First-principles data

6H-zinc(II) selenide was studied in r2SCAN + SOC, where its undoped Seebeck coefficient α at 900 K (scattering rate ∝ DOS) equals -983 μV/K.
Ca2SrTe3 (space group Immm, No. 71) was studied in r2SCAN + SOC, where its undoped Seebeck coefficient α at 900 K (scattering rate ∝ DOS) equals -79 μV/K.